Al for Ge in plane 4 (site 3, with 2 Ge and 2 Si as neighbours) at a contact of amorphous Ti0.50(Si,Ge)0.50 on Si0.5Ge0.5, sample 1 | HSE06 with spin–orbit coupling | impurity segregation energy from the bulk: -0.39 eV | ΦBn shift: 0.877 eV
C-decorated Σ11(113) Cu GB (interstitial positions 1 and 3 occupied, 3-fold cell) | r²SCAN (VASP, on a learned potential's structure, cutoff ev: 450, mesh ang: 32) | E_seg per defect: -0.67 eV | specific grain-boundary energy: -0.31 J/m^2
oxygen on a monolayer of Rh on Pt(111), after 30 L of O2 at 400 K | kinetic Monte Carlo on PET-MAD (a learned potential) | oxygen coverage: 0.76 ML
P substituting for Si in the film (site 23, 7 Ti and 2 Si neighbors) of the amorphous Ti0.50Si0.50/Si contact (wide sample 7) | a tunnelling model on HSE06 with spin–orbit coupling | log₁₀ of contact resistivity ρc in Ω-cm²: -8.95